Simulation summary

low-density amorphous InGaZnO4 (5.53 g/cm³), Ga atom (bonded to 4 O at 1.80 to 1.90 Å) (the higher in coupling of 2 such), defect-free quenched configuration #1; HSE06 on r2SCAN geometries (remark: such values missed their lab check; a learned potential made the glass); quadrupole coupling C_Q of ⁷¹Ga: 21.7 MHz